Computed values

Compound, Case, Theory, Al 3p AO contribution to the ionized MO (vertical ionization) [%], Al 3s AO contribution to the ionized MO (vertical ionization) [%], C 2p AO contribution to the ionized MO (vertical ionization) [%], H 1s AO contribution to the ionized MO (vertical ionization) [%], Vacated-MO fraction outside the free atoms' occupied AO shells (vertical ionization) [%], r_rms of the orbital vacated on vertical ionisation [angstrom]
gaseous Al(tBu)2, name: bis(tert-butyl)aluminium, ωB97M-V//ωB97X-D3(BJ), 46, 21, 20, 4, 5, 2.0
gaseous AlMe(nPr), name: methyl(propyl)aluminium, ωB97M-V//ωB97X-D3(BJ), 44, 26, 16, 4, 6, 1.9